DFT results

Task: estimate the DFT (r2SCAN) result for silicon on the nitrogen site neighboring the oxygen interstitial in β-Si₃N₄ (q = -3, 3-fold coordinated N site, host N–Si bond lengths 1.73–1.74 Å).
Answer: Bader charge of N (one atom 3.0 Å from the defect's centre) -2.29 e, Bader charge of Si (one atom 3.0 Å from the defect's centre) 3.10 e, Bader charge of N (one atom 3.1 Å from the defect's centre) -2.30 e, Bader charge of Si (one atom 3.2 Å from the defect's centre) 2.93 e, Bader charge of N (one atom 3.2 Å from the defect's centre) -2.31 e and Bader charge of N (one atom 3.4 Å from the defect's centre) -2.31 e